DFT results

Q: What does Ziman's formula (on r2SCAN's electron-phonon coupling, with PBEsol's spin-orbit correction) give for RhIr3O8 in Cmmm (spin-orbit: if heavy)?
A: The phonon-limited TCR at 300 K (r2SCAN, including any SOC correction) is 0.549 % per K.